Simulation summary

Crystal	System	Method	Remark	Energy relative to AbCaB CaBcA stacking [meV per unit cell]	van der Waals gap (distance between facing atomic planes) [Å]
parallel bilayer of Bi2Se3 in AbCaB BcAbC stacking	sites lettered from the bottom, anions in capitals	optB86b-vdW	not checked against measurements; sensitive to the choice of valence shells	132.55	3.588